Computed values

DFT-PBEsol gives Mg2LuTaO6 in No. 146 (remark: doubtful) a reciprocal of the direction-averaged inverse hole effective mass of 1.921 mₑ. DFT-r2SCAN predicts that Pb2SnZnS4 in No. 6 has a reciprocal of the direction-averaged inverse hole effective mass of 0.649 mₑ. GAM gives La2NiGaO6 in C2/m (spins alternating (110) planes) (remark: doubtful: it includes the strain energy of another functional's geometry) a total energy minus that of the run with ferromagnetic starting moments of -0.69 meV per Ni atom. DFT-r2SCAN predicts that Al8N2P4SbAs in No. 42 (+3% [001] uniaxial strain) has a volume of 18.7 Å3/atom.